Calculated properties

Formula	Theory	Remark	Activation barrier from the adsorbed reactant [eV]
the reaction CHOH* → HCO* + H* on Al-terminated D023-ZrAl3(110)	rev-vdW-DF2	this method missed its lab check	0.60